Within PW91, AuCuSn2 (space group P3m1, No. 156) is found to have a DOS within ~0.4 eV of E_F of 0.351 states/eV per atom.
ScRh6C2S2 (space group Pm, No. 6) (+1% equibiaxial strain in (100)) was studied in PBE, where its DOS within ~0.4 eV of E_F equals 0.631 states/eV per atom, its total energy per atom referenced to zero strain equals 1.369 meV atom⁻¹ and its mean biaxial stress (tension positive) equals 1.388 GPa.
Within r2SCAN, Zr10AlIn6Sn (space group P-31m, No. 162) (same cell size and shape as Zr10AlPb6Sn) is found to have a DOS within ~0.4 eV of E_F of 0.920 states/eV per atom.
Within PBEsol, WTaS2Se2 (space group P3m1, No. 156) is found to have a DOS within ~0.4 eV of E_F of 0.345 states/eV per atom.
Within optB88-vdW, Zr3NbN4 (space group P4/mmm, No. 123) is found to have a DOS within ~0.4 eV of E_F of 0.384 states/eV per atom.
CuAl2O2S2 (space group Imma, No. 74) (uniaxially strained by +1.5% along [010], zero transverse strain) was studied in PBE, where its DOS within ~0.4 eV of E_F equals 0.254 states/eV per atom.
Within LDA, Ta2Mo2SeTe7 (space group P3m1, No. 156) is found to have a DOS within ~0.4 eV of E_F of 0.448 states/eV per atom.
Ni9GaAl2 (space group P4/mmm) (+3% uniaxial strain along [100]) was studied in PBE (remark: doubtful), where its DOS within ~0.4 eV of E_F equals 0.844 states/eV per atom and its spin polarisation near the Fermi level equals -30.42 %.
Within WC, NbWAl10 (space group P312, No. 149) (-0.75% equibiaxial strain in (0001)) (remark: doubtful) is found to have a DOS within ~0.4 eV of E_F of 0.306 states/eV per atom.
Within optB86b-vdW, Th2P2SeS (space group P21/m) is found to have a DOS within ~0.4 eV of E_F of 0.257 states/eV per atom.
Lu4CoSn8 (space group Pmm2, No. 25) was studied in r2SCAN, where its DOS within ~0.4 eV of E_F equals 0.463 states/eV per atom.
W2Ti2SeTe7 (space group P3m1, No. 156) was studied in r2SCAN, where its DOS within ~0.4 eV of E_F equals 0.308 states/eV per atom.
Within PBE+D3(BJ), W3NbS2Se6 (space group P3m1) is found to have a DOS within ~0.4 eV of E_F of 0.205 states/eV per atom.
Within LDA, MnFe4B2P (space group I4/mcm, No. 140) (-1.5% equibiaxial strain in (100)) is found to have a DOS within ~0.4 eV of E_F of 1.101 states/eV per atom, a spin polarisation near the Fermi level of -12.36 % and a maximum spin magnetic moment on a single atom of 1.544 μ_B.
Within r2SCAN, Ti3Co2Ni2Si5 (space group Pmm2) is found to have a DOS within ~0.4 eV of E_F of 0.373 states/eV per atom.
Within r2SCAN, SnPbSi2P2As2 (space group Cm) is found to have a DOS within ~0.4 eV of E_F of 0.320 states/eV per atom.
Cu3V2Sb4 (space group P63/mmc) (-2.25% uniaxial strain along [1-100], other dimensions held) was studied in r2SCAN, where its DOS within ~0.4 eV of E_F equals 0.421 states/eV per atom, its total energy per atom referenced to zero strain equals 6.357 meV atom⁻¹ and its σ (uniaxial, tension positive) equals -4.842 GPa.
Within WC, Zr5Ge3 (space group P63/mcm) is found to have a DOS within ~0.4 eV of E_F of 0.506 states/eV per atom.
Within WC, CoPt4Ni3Si8 (space group Pm) is found to have a DOS within ~0.4 eV of E_F of 0.274 states/eV per atom.
Within LDA, MnFe2CoNi8 (space group P4mm, No. 99) is found to have a DOS within ~0.4 eV of E_F of 0.990 states/eV per atom, a spin polarisation near the Fermi level of -27.61 % and a maximum spin magnetic moment on a single atom of 3.053 μ_B.
Ti3VO8 (space group Cmmm) (+1.2% biaxial strain in the (100) plane) was studied in PBEsol (remark: doubtful: the average over energy may be far from the value at the Fermi level itself, and can even change the other way), where its DOS within ~0.4 eV of E_F equals 0.290 states/eV per atom and its spin polarisation near the Fermi level equals 84.87 %.
Sn3SiSe8 (space group Pmmm, No. 47) was studied in PBE, where its DOS within ~0.4 eV of E_F equals 0.387 states/eV per atom.
Cu2CrO4 (space group C2/c, No. 15) was studied in vdW-DF-cx, where its DOS within ~0.4 eV of E_F equals 0.723 states/eV per atom.
Within PBE+D2, Nb3AsP2 (space group Cm, No. 8) (Cm configuration, 42% heteroatomic pairs) is found to have a DOS within ~0.4 eV of E_F of 0.296 states/eV per atom.